Calculated properties

compound	case	theory	remark	kinetic energy of the Br along the normal (at 13.3 fs) [eV]	kinetic energy of the Br along the normal (at 26.8 fs) [eV]	kinetic energy of the Br along the normal (at 43.3 fs) [eV]	kinetic energy of the Br along the normal (at 59.8 fs) [eV]	kinetic energy of the Br along the normal (at 79.3 fs) [eV]	kinetic energy of the Br along the normal (at 100.3 fs) [eV]
amorphous HfO2 initially with 6.7 OH per nm², after 3.3 per nm² of the OH were replaced with Br	recoil ejection of Br from the surface, 6.526 eV primary knock-on atom Br, 2.00 Å deeper than the outermost atom, 2 Br–Hf bonds to the slab, directed along the normal toward vacuum, 1.19 nm² cell, 0 K, one simulation	r2SCAN molecular dynamics	a learned potential made the glass	5.84	4.83	3.85	3.15	2.57	2.15